Calculated properties

| Crystal | Symmetry | System | Method | Remark | Result |
|---|---|---|---|---|---|
| post-reactive complex in the gas-phase reaction of NbF5 with HBr to give NbBrF4 and HF | - | singlet | ωB97X-D3(BJ) | - | entropy at 298 K and 1 bar relative to the separated reactants -121.8 J/(mol K); total Hirshfeld charge on the first reactant's atoms -0.02 e |
| Si(100)-(2×1), with one H on each dimer atom | - | etch step (*Si)2(*SiH)Si• + CH3Cl(g) → (*Si)2(*SiH)SiCl + CH3(g) (the dangling bond taking Cl from CH3Cl), 1.18 nm² cell | r2SCAN+rVV10 | its k-points omit Γ, so the gap may be too wide | lowest unoccupied level of the slab (after the step, with any gaseous product gone, relative to vacuum) -3.78 eV |
| clean (110) surface of NiAl | - | C atom (in a molecule with no bond to the surface; bonded to H, 2 C and Pt; one of 4 alike) of intact adsorbed Pt(MeCp)Me3, coverage 1.08 per nm² | PBEsol ΔSCF on r2SCAN+rVV10 geometries | its lab check passed, but had no case like this | core-level C 1s binding energy (from the Fermi level, calibrated to one measured line) 284.63 eV |
| MoO2Cl on the Si-terminated (110) surface of Mo3Si precovered with 8.9 O/nm² | - | 1.35 nm² cell | r2SCAN+rVV10//rev-vdW-DF2 | the same calculation in rev-vdW-DF2 missed its lab check on clean surfaces; the surface itself rearranges; the layer rearranges into a higher form than its reference, and a lower one may exist; the layer has a lower arrangement that the search missed | adsorption energy (negative if bound) -4.56 eV; change in adsorption energy from the clean surface (positive if weaker) -0.04 eV |
| shorted Hf0.5Zr0.5O2-based FeCAP (Pca21 phase, (111) orientation) with Rh(111) electrodes | - | 10 cation planes thick, ordered alloy, fcc Rh strained to fit the film, abrupt single-domain model, polarization counted from cubic fluorite | HSE06 band edges on the r2SCAN+rVV10 line-up | this method missed its lab check | electron barrier (interface that the polarization points away from) 2.50 eV; electron barrier (interface that the polarization points toward) 2.60 eV; hole barrier (interface that the polarization points away from) 3.25 eV; hole barrier (interface that the polarization points toward) 3.15 eV |
| Al | Fm-3m | interstitial He at the 1/2⟨110⟩ edge dislocation, Burgers vector 1/2⟨110⟩, line along ⟨112⟩, glide plane (111), one defect per 9.8 Å of line | r2SCAN on PBEsol geometries | this method missed its lab check | binding energy to the dislocation (positive if they attract) 1.34 eV |
| Mo | Im-3m | ordered alloy with Cr on 1 of 16 Mo sites, neutral Mo15Cr cell of symmetry Pm-3m | RPBE | - | mean lattice constant a (of the host's cell) 3.160 Å |
| zinc-blende GaP | F-43m | Cu on Ga's site, charge -1, spin 1/2, about C1 symmetry, nucleus: P with 1 Cu at 2.29 Å and 3 Ga at 2.33 to 2.36 Å, 2.29 Å from the atom with the most spin | HSE06 | the isotropic part lacks core polarization | isotropic ³¹P hyperfine coupling a 117 MHz; axial ³¹P hyperfine coupling b (A∥ = a + 2b) 39.8 MHz |
| bare Si0.5Ge0.5(100) with buckled dimers (p(2×2)) | - | etch step CH3Cl(g) → CH3 (on 1 Ge) + Cl (on 1 Si) (CH3Cl breaking its C-Cl bond), 1.22 nm² cell | r2SCAN+rVV10 | not checked against measurements; one random arrangement of the alloy | activation barrier (from the adsorbed state) 0.20 eV; transition-state energy (relative to the separated reactants) -0.45 eV; reverse barrier 2.36 eV; overall barrier (largest rise from any state to a later one) 0.20 eV |
| clean (110) surface of GaAs | - | S atom (in SH; bonded to H, and to Ga of the surface) of the adsorbed product of the step H2S → SH* + H* (H2S dissociates at a bond to H), coverage 0.74 per nm² | r2SCAN+rVV10 | the product may have lower forms | bond length S-H 1.35 Å; bond length S-Ga (to the surface) 2.23 Å; height above the adsorbate-free surface's top heavy atom 1.7 Å |
| α-cristobalite SiO2(101) with 4.9 single silanols per nm² | - | band of the Si-O stretch of OH bonded to Si (mixed with the motion of the slab's own bonds; bend of OH bonded to Si; the higher in wavenumber of 2 such; 7 modes per cell) at the reacting site before the step Zr-O-H* + HfCl4 → Zr-O-HfCl3* + HCl (earlier: ZrCl4 binds at O-H and loses Cl as HCl, then H2O replaces the grafted group's Cl with OH, releasing HCl (three times)), 1.6 nm² cell | r2SCAN+rVV10 | such values missed their lab check in r2SCAN+rVV10 | harmonic wavenumber of the band's lowest mode 914 cm-1; harmonic wavenumber of the band's highest mode 1011 cm-1; harmonic wavenumber (as seen by a field normal to the surface) 941 cm-1; harmonic wavenumber (as seen by a field parallel to the surface) 956 cm-1 |
| RuAl (CsCl-type) Σ7(321)[-111] STGB with Ni substituted for Al | - | 3.0 solute atoms per nm² | r2SCAN | - | shortest Ni-Ru distance 2.49 Å; shortest Ni-Al distance 2.53 Å; Bader charge of the Ni solute -0.22 e; expansion normal to the boundary, relative to the clean one -0.12 Å |
| rock salt ZnO with Ce on 2.08% of the cation sites and compensating vacancies on 2.08% of the cation sites | - | stress-free, one quasi-random Zn46CeO48 cell | r2SCAN | the same calculation in r2SCAN+rVV10 missed its lab check | energy relative to the wurtzite phase 179.3 meV per formula unit |
| interstitial H near the interface of SiO2 on Si(111) | - | 0.8 Å into the Si from interface 1, bonded to 2 Si at charge +1, bonded to 1 Si at charge -1 | HISS | one site in one model; a metastable level in HSE06; the same calculation in HSE06 missed its lab check | transition level above valence band of Si (+1/0) 1.28 eV |
| CoSi (cobalt silicide) | P213 | interstitial Br atom, under 1 bar each of HBr and H2, if no compound forms | RPBE on rescaled r2SCAN geometries | not checked against measurements; the small cell strains the interstitial, raising its energy | log10 of the solubility in Br atoms per host atom (100 °C) -150.7; log10 of the solubility in Br atoms per host atom (400 °C) -85.9; log10 of the solubility in Br atoms per host atom (800 °C) -55.8 |
| isolated Rh adatom on Ni(100) | - | - | RPBE | - | energy change on exchange with a surface atom -0.152 eV |
| Co(tmeda) adsorbed on Al/Co-terminated CoAl(110) precovered with 5.5 AlCl per nm² | - | 0.91 nm² cell, tmeda: tetramethylethylenediamine | rev-vdW-DF2 | an adsorbed state may be short-lived | shortest bond from adsorbate Co to surface Al 2.41 Å; shortest bond from adsorbate Co to surface Co 2.61 Å; Co-N bond length within the adsorbate 2.04 Å; longest C-N bond length within the adsorbate 1.49 Å; C-C bond length within the adsorbate 1.52 Å |
| La2Si2O7 in non-crystalline form | - | one N2 molecule, at one cell's bottleneck, in a ring of 4 La, 1 Si and 5 O atoms, centred 0.95 Å from the nearest atom of the undisturbed glass, closest contact N to O 2.40 Å | PBE0-D3(BJ) on r2SCAN+rVV10 geometries | not checked against measurements; a learned potential made the glass; bonds of the glass change; a lower path may be missing | barrier to permeation (highest point of the easiest path through the glass, relative to the free gas) 2.51 eV; barrier to diffusion (highest point of the easiest path through the glass, relative to the lowest site) 1.95 eV |
| La–Sc co-doped polar o-phase ZrO2 (Pca2_1) with La on 3.12% and Sc on 3.12% of cation sites, compensated by vacancies on 1.56% of O sites | - | stress-free, one quasi-random Zr30LaScO63 cell, uniform polarization reversal through the tetragonal structure | PBEsol | the same calculation in r2SCAN+rVV10 missed its lab check; real films switch at far lower fields | intrinsic coercive field from the path's steepest slope (forward) 8.9 MV/cm; intrinsic coercive field from the path's steepest slope (backward) 4.7 MV/cm |
| the reaction Ru(dmpd)2* → Ru(dmpd)* + dmpd* on Ru(0001) precovered with 7.5 NH per nm² | - | 1.59 nm² cell, dmpd: 2,4-dimethylpentadienyl | r2SCAN+rVV10//rev-vdW-DF2 | the same calculation in rev-vdW-DF2 missed its lab check on clean surfaces' barriers; the layer has a lower arrangement that the search missed; the saddle has no imaginary mode on a rigid slab; the saddle is mainly another motion than the bond's breaking | activation barrier from the adsorbed reactant 1.56 eV; energy of the transition state relative to the gas-phase reactant 1.02 eV |
| dissociation of adsorbed SiH3CH3 into adsorbed SiH2CH3 and H on the Ni-covered, Si-terminated NiSi2(111) surface (15.6 Ni nm⁻²) | - | 1.15 nm² cell | optB88-vdW//rev-vdW-DF2 | not checked against measurements | reaction energy (each species adsorbed separately) 0.03 eV |
| amorphous In-Zn-O with In:Zn = 1:5 | - | Zn atom (neighbours O at 1.89, 1.95, 1.96 and 2.06 Å; nearest metal Zn at 2.74 Å), defect-free, quenched sample 3 | r2SCAN ΔSCF | not checked against measurements; a learned potential made the glass | core-level Zn 2p binding-energy shift (relative to its element's mean in the defect-free film) -0.12 eV |
| interstitially incorporated Li in amorphous HfO2 | - | charge +1, Fermi level at mid-gap, mean over cells' lowest sites | HSE06 on r2SCAN geometries | not checked against measurements; a learned potential made the glass | solution energy (against a free Li atom) -3.95 eV |
| adsorbed gold atom on freestanding single-layer WSe2 (2H phase) under a biaxial tensile strain of 2% | - | - | r2SCAN+rVV10 | not checked against measurements | formation energy when neutral (from fcc Au) 2.86 eV |
| F⁻ production by DEA to gas-phase TaF4(NiPr2) with TaF3(NiPr2) as the neutral fragment | - | - | ωB97M-V//ωB97X-D3(BJ) | not checked against measurements | thermochemical threshold energy at 0 K 2.67 eV |
| vacant As site close to the coherent, pseudomorphic In0.5Ga0.5As/InP(001) interface | - | 3.7 Å into the In0.5Ga0.5As from interface 1, at a site bonded to 2 Ga + 2 In | HSE06 | one site in one model; one charge is only metastable; this method missed its lab check | transition level above valence band of InP (+2/+1) -0.07 eV; transition level below conduction band of InP (+2/+1) 1.39 eV; transition level above valence band of In0.5Ga0.5As (+1/0) 0.79 eV; transition level below conduction band of In0.5Ga0.5As (+1/0) -0.27 eV; transition level above valence band of InP (+1/0) 1.25 eV; transition level below conduction band of InP (+1/0) 0.07 eV |
| electron-induced heterolytic cleavage WFCl4 → WCl4⁺ + F⁻ in the gas phase | - | - | CCSD(T)//ωB97X-D3(BJ) | not checked against measurements | thermochemical threshold energy at 0 K 9.08 eV |
| C | Fd-3m | Be on C's site next to Mg on C's site, charge -1, spin 1/2, about Cs symmetry, nucleus: C with 4 C at 1.49 to 1.55 Å, 1.49 Å from the atom with the most spin | r2SCAN on HSE06 geometries | - | net spin on the atom (in its Voronoi cell) -0.005 electrons |
| 4H-SiC | P63mc | Mg–Cl complex (Mg_Si–Cl_C), in its lowest form at each charge | HSE06 | not checked against measurements | change in formation energy at a hydrostatic volume change of -1.5% (charge -1, Fermi level at the valence band top) 390 meV; change in formation energy at a hydrostatic volume change of +1.5% (charge -1, Fermi level at the valence band top) -386 meV; change in formation energy at -2% biaxial strain in the (001) plane (charge -1, Fermi level at the valence band top) 829 meV; change in formation energy at +2% biaxial strain in the (001) plane (charge -1, Fermi level at the valence band top) -1078 meV; change in formation energy at -1% strain under uniaxial stress along [100] in the most favourable orientation (charge -1, Fermi level at the valence band top) 73 meV; change in formation energy at +1% strain under uniaxial stress along [100] in the most favourable orientation (charge -1, Fermi level at the valence band top) -292 meV |
| vacant N site near the boundary between Al2O3 and Al0.25Ga0.75N(0001) | - | 6.1 Å into the Al0.25Ga0.75N from interface 2, the N face, (000-1), of Al0.25Ga0.75N against Al2O3, at a site bonded to 4 Ga | TASK | one site in one model; not converged with the cell's size; the same calculation in HSE06 missed its lab check | effective correlation energy U (charge +2) -0.07 eV |
| Hf0.5Zr0.5O2 (polar orthorhombic Pca2₁) doped with Sc on 12.5% of the cation sublattice and charge-balanced by vacancies on 3.12% of O sites | - | clamped to the polar phase's (111) plane at -2% biaxial strain, in its own lowest orientation, one quasi-random Hf14Zr14Sc4O62 cell | r2SCAN | not checked against measurements; the best-oriented polar phase is strongly distorted | shortest edge of the pseudocubic cell 5.042 Å; middle edge of the pseudocubic cell 5.071 Å; longest edge of the pseudocubic cell 5.182 Å |
| (0001) surface of β-Si3N4 covered with NH2 (6.0 nm⁻²) and NH (6.0 nm⁻²) | - | reaction N-ZrCl2(NH2)* + NH3 → N-ZrCl(NH2)2* + HCl (co-reactant's ligand exchange; following N-H* + ZrCl4 → N-ZrCl3* + HCl and then N-ZrCl3* + NH3 → N-ZrCl2(NH2)* + HCl; the grafted Zr is bonded to one N and three NH2 of the surface), 1.50 nm² cell | transition-state theory on r2SCAN+rVV10 | this method missed its lab check on barriers; the products lie above the transition state | log10 of the rate constant of crossing the barrier in s⁻¹ (from the adsorbed state, 300 °C) 3.3; log10 of the rate constant of crossing the barrier in s⁻¹ (from the adsorbed state, 400 °C) 4.4 |